{"formula": "Tl4Cu2Fe4O9", "sg": "C2", "xc": "r2SCAN meta-GGA", "magnetic moment per atom [μ_B/atom]": 0.00}
{"formula": "rhombohedral BC4", "sg": "No. 166", "xc": "DFT (PBE)", "magnetic moment per atom [μ_B/atom]": 0.00}
{"formula": "rhombohedral La2Co17", "sg": "No. 166", "xc": "DFT (PBE)", "magnetic moment per atom [μ_B/atom]": 1.34}
{"formula": "tetragonal Ag2BaSnS4", "sg": "No. 121", "xc": "HSE06 hybrid DFT", "magnetic moment per atom [μ_B/atom]": 0.00}
{"formula": "NaInS2", "sg": "I-42d", "xc": "r2SCAN meta-GGA", "magnetic moment per atom [μ_B/atom]": 0.00}
{"formula": "rhombohedral ScFe2Co", "sg": "No. 166", "xc": "DFT (PBE)", "magnetic moment per atom [μ_B/atom]": 1.25}
{"formula": "orthorhombic WCoB2", "sg": "No. 62", "xc": "r2SCAN meta-GGA", "magnetic moment per atom [μ_B/atom]": 0.00}
{"formula": "Na3Co2S4", "sg": "Cm", "xc": "r2SCAN meta-GGA", "magnetic moment per atom [μ_B/atom]": 0.00}
{"formula": "CaBe2Ge2-type YIr2Si2", "xc": "DFT (PBE)", "magnetic moment per atom [μ_B/atom]": 0.00}
{"formula": "trigonal RbY2H7", "sg": "No. 164", "xc": "DFT (PBE)", "magnetic moment per atom [μ_B/atom]": 0.00}
{"formula": "monoclinic TaMoO4", "sg": "No. 14", "xc": "r2SCAN+U", "magnetic moment per atom [μ_B/atom]": 0.00}
{"formula": "orthorhombic ZrTiW", "sg": "No. 74", "xc": "DFT (PBE)", "magnetic moment per atom [μ_B/atom]": 0.00}
{"formula": "orthorhombic NdTeI", "sg": "No. 59", "xc": "DFT (PBE)", "remark": "4f moments left out", "magnetic moment per atom [μ_B/atom]": 0.00}
{"formula": "monoclinic MgNiO(SO4)", "sg": "No. 15", "xc": "r2SCAN+U", "magnetic moment per atom [μ_B/atom]": 0.00}
{"formula": "cubic VOs", "sg": "No. 221", "xc": "DFT (PBEsol)", "magnetic moment per atom [μ_B/atom]": 0.00}
{"formula": "trigonal OsTcCl6", "sg": "No. 162", "xc": "r2SCAN+rVV10", "magnetic moment per atom [μ_B/atom]": 0.00}
{"formula": "tetragonal CrGeO4", "sg": "No. 88", "xc": "r2SCAN+U", "remark": "the magnetic order is undecided", "magnetic moment per atom [μ_B/atom]": 0.33}
{"formula": "CoFeF8", "sg": "P-1", "xc": "r2SCAN+U", "magnetic moment per atom [μ_B/atom]": 0.00}
{"formula": "hexagonal RbScO2", "sg": "No. 194", "xc": "HSE06 hybrid DFT", "magnetic moment per atom [μ_B/atom]": 0.00}
{"formula": "cubic Ac2MnTcO6", "sg": "No. 225", "xc": "r2SCAN+U", "magnetic moment per atom [μ_B/atom]": 0.20}
{"formula": "hexagonal NaCaCrF6", "sg": "No. 182", "xc": "r2SCAN+U", "remark": "the magnetic order is undecided", "magnetic moment per atom [μ_B/atom]": 0.33}
{"formula": "monoclinic Bi2B3O6(PO4)", "sg": "No. 5", "xc": "r2SCAN meta-GGA", "magnetic moment per atom [μ_B/atom]": 0.00}
{"formula": "orthorhombic Na2CaO2", "sg": "No. 60", "xc": "r2SCAN meta-GGA", "magnetic moment per atom [μ_B/atom]": 0.00}
{"formula": "tetragonal trisodium vanadate (Na3VO4)", "sg": "No. 121", "xc": "r2SCAN meta-GGA", "magnetic moment per atom [μ_B/atom]": 0.00}